First-principles data

Sc2TiO5 [P1] | DFT-r2SCAN | static permittivity 16.9